[HSE06 ΔSCF on r2SCAN+rVV10 geometries] dried amorphous SiO2, with strained, exposed Si and 1.4 free OH per nm², O atom (bonded to Mo) of intact adsorbed MoOCl4, coverage 0.69 per nm² (remark: its lab check passed, but had no case like this; one small patch, and a learned potential made the glass; the surface is metastable, as it has a lower form; at best metastable, as a reacted form is lower; less sure, as electrons probably drifted into a level that the hole pulls down): O 1s core-level binding energy (CLBE, from the surface's pre-adsorption vacuum level, aligned to one measured peak) = 538.78 eV, oxygen 1s core-electron binding energy shift (ΔCEBE) from the same level in the substrate = 0.62 eV
[DFT (r2SCAN)] monoclinic HfO2 (space group P21/c), interstitial Mo, net spin 1 μB at charge +1 and 0 μB at charge 0 (remark: the spin is unsure; the host also self-traps holes; such energies were too low in their lab check): vertical emission energy for recombination of a valence band hole with the defect in charge state 0 = 2.78 eV, Franck-Condon photoionization energy for hole release from charge +1 = 4.34 eV